Calculated properties

We ran DFT-PBEsol on perovskite LaLuO3 ((001) film at +1% biaxial strain, space group P21/m, pseudocubic axes a ≤ b) (remark: the same calculation in PBEsol on the r2SCAN+rVV10 structure missed its lab check) and found that its optical permittivity along a is 4.71, its optical permittivity along b is 4.49 and its optical permittivity along c is 4.69.

When a Si dangling bond back-bonded to three N atoms near the interface of Si3N4 on the polar faces of GaN (1.0 Å into the amorphous Si3N4 from interface 2, the N face, (000-1), of GaN against Si3N4, Fermi level at the VBM of GaN, against H2 molecules) is calculated with hybrid DFT (HSE06) (remark: one site in one model; not checked against measurements), the formation energy from the H-passivated site (charge +1) is -1.38 eV, the formation energy from the H-passivated site (charge 0) is 1.68 eV and the formation energy from the H-passivated site (charge -1) is 4.91 eV.

When wurtzite AlN with Sc on 33.3% of the cation sites ((0001) film at -2% biaxial strain, one quasi-random Al32Sc16N48 cell, lowest unconstrained path found for polarization reversal in 48 formula units) is calculated with r2SCAN+rVV10 (remark: not checked against measurements), the switching barrier is 70.1 meV per formula unit.

We ran hybrid DFT (HSE06) on Dy-doped tetragonal (P42/nmc) ZrO2 with Dy on 12.5% of cation sites and compensating vacancies on 3.12% of O sites (stress-free, one quasi-random Zr28Dy4O62 cell) (remark: not checked against measurements; the tetragonal cell is distorted, and is tetragonal only on average) and found that its shortest edge of the pseudocubic cell is 5.129 Å, its middle edge of the pseudocubic cell is 5.130 Å and its longest edge of the pseudocubic cell is 5.158 Å.

We ran r2SCAN ΔSCF on HSE06 geometries on a Si atom (bonded to 4 Si at 2.35 Å; 7.5 Å into the Si from the interface) in a stack of pseudomorphic Ge on Si(001) (remark: atoms' shifts narrowly missed their lab check; one small model of the interface; the frozen core made Si's shifts 12% too large in test molecules) and found that its core-level Si 2p binding-energy shift (relative to the mean line inside the Si) is 0.00 eV.

We ran rev-vdW-DF2 on Ag_1 on clean AlN(10-10) (remark: the same calculation in r2SCAN+rVV10 missed its lab check on barriers) and found that its hopping diffusion barrier in the easiest direction is 0.237 eV and its hopping diffusion barrier in the second easiest direction is 0.492 eV.

We ran HSE06+rVV10 on r2SCAN+rVV10 geometries on isolated Cu atom on substrate-free single-layer h-BN with a 21.8° misorientation tilt boundary of pentagons and heptagons having homonuclear N-N bonds (remark: the same calculation in r2SCAN+rVV10 missed its lab check) and found that its binding energy (at its deepest site, against the free atom, positive if bound) is 0.14 eV, its energy relative to the free atom (at the transition state for passing through) is 2.22 eV, its energy relative to an adatom on the pristine sheet (at its deepest site) is 0.11 eV and its energy relative to an adatom on the pristine sheet (at the transition state for passing through) is 2.48 eV.

When gaseous ReO2F (name: fluorodioxorhenium) is calculated with CCSD(T)//ωB97X-D3(BJ) (remark: not checked against measurements), the vertical ionization energy is 10.29 eV, the adiabatic ionization energy is 10.18 eV, the vertical electron affinity is 1.72 eV, the adiabatic electron affinity is 2.12 eV and the anion vertical detachment energy is 2.43 eV.

We ran HSE06 ΔSCF on r2SCAN+rVV10 geometries on an O atom (in C6H15HfO3; bonded to H and Hf; accepting an H bond from O) of the adsorbed product of the step O-Hf(OiPr)3* + H2O → O-Hf(OH)(OiPr)2* + iPrOH (earlier: Hf(OiPr)4 monomer binds at O-H and loses OiPr as iPrOH) on SiO2(101) (α-cristobalite, single SiOH: 4.9 nm⁻²) (coverage 0.61 per nm²) (remark: not checked against measurements; the product may have lower forms) and found that its core-level O 1s binding-energy shift (relative to O bonded to 2 H in gaseous H2O) is -2.30 eV.

When an unsupported (010) nanosheet comprising 6 cationic layers of antipolar Pbca-HfO2 (indexed on a 10.0 × 5.2 × 5.0 Å cell, with 5 H2O taken up on each face per 50 Å² cell) is calculated with r2SCAN+rVV10 (remark: not checked against measurements; some molecules are loosely bound and turn easily; sensitive to the arrangement of H; the k-mesh can miss a band edge), the electron affinity (from the bulk band edge, mean of both faces) is 1.02 eV.

We ran RPBE on rescaled PBEsol geometries on the step along [0001] on the (10-10) surface of Ru in P63/mmc (unreconstructed, terrace ending in a close pair of planes, one layer high, from the vicinal (3-1-20) surface with terraces 6.7 Å wide, lowest-energy edge termination in PBEsol, whose least coordinated atom is Ru with 7 neighbours) (remark: such dipoles came out smaller than the few measured ones) and found that its step dipole moment per period (positive if it lowers the work function) is 0.231 D.

We ran DFT (r2SCAN) on Cu in Fm-3m (in shear on (111) along [-1-12], other stresses relaxed) and found that its strain normal to the plane (at 1.4% shear strain) is 0.0 %, its strain normal to the plane (at 3.5% shear strain) is 0.1 %, its strain normal to the plane (at 7% shear strain) is 0.3 % and its strain normal to the plane (at 10.5% shear strain) is 0.8 %.

When the reaction MoO2Cl2 → MoO2Cl* + Cl* at a full inhibitor layer of butanethiol (bound by BuSH → C4H9* + S* + ½ H2; 2.7 per nm²) on pristine W(110) (1.48 nm² cell, gas at 10 Pa) is calculated with transition-state theory on rev-vdW-DF2//r2SCAN+rVV10 (remark: not checked against measurements; from a constrained structure, not a true saddle; the adsorbed precursor is ionized, so this holds only at about one per cell; the inhibitors move aside, over an unknown barrier; the top may be a constrained point on the way into the layer; with estimated vibrations), the log10 of the net rate per site in s⁻¹, ignoring competing reactions (250 °C) is -2.3, the log10 of the net rate per site in s⁻¹, ignoring competing reactions (400 °C) is -2.0 and the log10 of the net rate per site in s⁻¹, ignoring competing reactions (550 °C) is -2.2.

We ran DFT (LDA) on a (001) superlattice of perovskite SrTiO3 and LaAlO3 (3 and 1 cation planes in turn, stress-free, space group P4bm, pseudocubic axes a ≤ b, single domain at 0 K and fixed strain) (remark: the same calculation in r2SCAN+rVV10 missed its lab check; omits the quantum motion that keeps real SrTiO3 non-polar) and found that its permittivity between fields of ±1 MV/cm (normal to the layers) is 37.8, its polarization induced by 1 MV/cm (normal to the layers, in the stiffer sense) is 3.19 μC/cm², its energy density stored at 1 MV/cm (normal to the layers, in the stiffer sense) is 1.58 J/cm³, its polarization induced by 1 MV/cm (normal to the layers, in the softer sense) is 3.33 μC/cm² and its energy density stored at 1 MV/cm (normal to the layers, in the softer sense) is 1.68 J/cm³.

When the gas-phase silylation Ni(CH2CHCH2)Cp + SiH4 → Ni(CH2CHCH2)(SiH3) + CpH is calculated with transition-state theory with Eckart tunneling on PBE0-D3(BJ)//ωB97X-D3(BJ) (remark: not checked against measurements; part of the path wasn't followed, so the barrier may be higher), the log10 of the rate constant in cm³ molecule⁻¹ s⁻¹ (100 °C, high-pressure limit) is -29.3, the log10 of the rate constant in cm³ molecule⁻¹ s⁻¹ (200 °C, high-pressure limit) is -24.6, the log10 of the rate constant in cm³ molecule⁻¹ s⁻¹ (300 °C, high-pressure limit) is -22.1 and the log10 of the rate constant in cm³ molecule⁻¹ s⁻¹ (400 °C, high-pressure limit) is -20.6.

We ran r2SCAN on HSE06 geometries on Sb on Ga's site in InGaZnO4 in P2/m (Ga and Zn ordered in rows, charge +1, spin 1/2, about Cs symmetry, nucleus: Sb with 5 O at 1.94 to 2.15 Å, part of the defect and with the most spin) (remark: this charge is never the stable one) and found that its quadrupole coupling eQVzz/h of ¹²¹Sb is 96.0 MHz and its net spin on the atom (in its Voronoi cell) is 0.276 electrons.

We ran CCSD(T)//ωB97X-D3(BJ) on I atom elimination from ZrClI upon gas-phase electron capture to leave the ZrCl⁻ anion (remark: not checked against measurements) and found that its thermochemical threshold energy at 0 K is 2.67 eV.

We ran DFT (r2SCAN) on AlN (wurtzite), Sc content 50% of all cation sites, Sc in alternate (0001) layers only (stress-free, Al24Sc24N48 cell) and found that its longitudinal sound speed along c at open circuit is 8.41 km/s.

We ran detailed balance with unit sticking on optB88-vdW//rev-vdW-DF2 on MoO2I2 adsorbed on Mo(111) (remark: the same calculation in rev-vdW-DF2 missed its lab check on binding energies; a bond is so stretched that an adsorbate may be little more than its pieces; some starts fell apart, so it may be short-lived) and found that its log10 of the desorption rate constant in s⁻¹ (200 °C) is -57.2, its log10 of the desorption rate constant in s⁻¹ (300 °C) is -44.1 and its log10 of the desorption rate constant in s⁻¹ (400 °C) is -34.8.

When the reaction [C4H6O2]H* + RuO4 → [C4H6O2]ORuO2(OH)* at a full inhibitor layer of butanoic acid (bound by nPrCOOH + NH2* → C4H7O2* + NH3; 4.3 per nm²) on amorphous Si3N4 with 4.3 NH2 and 4.3 NH per nm² (1.16 nm² cell) is calculated with optB88-vdW//r2SCAN+rVV10 (remark: not checked against measurements; its edge-sharing tetrahedra may be unusually reactive; one patch of a glass that a learned potential made; the slab has a lower form), the transition-state energy (relative to the separated reactants) is 0.59 eV, the activation barrier (from the adsorbed state) is 1.24 eV and the reaction energy (from the separated reactants to the adsorbed products) is -1.09 eV.

We ran r2SCAN+rVV10 on an O vacancy at the 180° domain wall on (21-30) in wurtzite ZnO (an IDB* with a kink every 2½ cells, whose step moves those kinks, charge +2, one defect per 89 Å² of wall) (remark: not checked against measurements) and found that its barrier for the same area of wall without the defect is 0.491 eV.

When 3C-SiC (F-43m) with Ge on 3.7% of the Si sites (1.8×10²¹ cm⁻³) (periodic array of neutral dopants, at the undoped r2SCAN lattice, no spin-orbit coupling) is calculated with DFT (r2SCAN) (remark: not checked against measurements), the band velocity relative to the undoped band's (corrected for the array's band folding, conduction band, at the level that one electron per dopant would reach) is 1, the spectral weight kept by the unfolded band (conduction band, at the level that one electron per dopant would reach) is 99 %, the share of the band on Ge (conduction band, at the level that one electron per dopant would reach) is 2.7 % and the share of the band on the replaced atom before doping (conduction band, at the level that one electron per dopant would reach) is 2.6 %.

When the reaction Al(hfac)* → Al* + hfac* on Ir(111) (hfac: hexafluoroacetylacetonate) is calculated with rev-vdW-DF2, the Al-O distance in the transition state (breaking bond) is 2.68 Å, the magnitude of the transition state's imaginary frequency (rigid slab) is 116 cm-1, the net Bader charge on the adsorbate in the transition state is 0.20 e and the zero-point correction to the forward barrier is -0.04 eV.

When a Ga atom (bonded to 4 O; 2.66 Å from the defect) at an O vacancy (charge +2; the missing O was bonded to 3 Ga; nearest metals Ga at 1.9 Å, Ga at 2.0 Å, Ga at 2.1 Å, Ga at 2.7 Å and Ga at 2.9 Å) in amorphous Ga2O3 is calculated with DFT (r2SCAN) (remark: such values missed their lab check; a learned potential made the glass), the quadrupole coupling C_Q of ⁷¹Ga is -16.1 MHz and the field-gradient asymmetry η is 0.42.